| Crystal | Symmetry | Functional | Enthalpy of formation [eV atom⁻¹] |
|---|---|---|---|
| Zn3SSeTe | P3m1 | PET-OMat-S+D3(BJ) (machine-learned potential) | -0.59 |
| Li₄Cr₅O₁₂ | P3̄ | PBE+U | -2.09 |
| ReMo3O12 | Pm | r2SCAN+rVV10 | -1.96 |
| V₅NbC₃N₃ | P3m1 | MACE-MPA-0 (machine-learned potential) | -0.75 |